formula & space group & functional & formation energy [eV per atom] \\
\hline
Ga$_2$Be$_6$Cd$_{27}$S$_{35}$ & #1 & r²SCANh & -0.86 \\
Mn$_8$BeCa$_7$Te$_8$O$_{48}$ & #143 & r²SCAN+U & -1.99 \\
K2(SH)(SeH) & Pm & HSE06 & -0.81 \\
ScSrBaO$_3$Cl & #113 & r2SCAN & -3.31 \\
Tl$_2$GdCa & #38 & r2SCAN & -0.45 \\
TiCoGa & P-62m & r2SCAN & -0.47 \\
Mg2NiO3 & Immm & HSE06 & -2.37 \\
Au$_4$CuRb & #65 & r2SCAN & -0.17 \\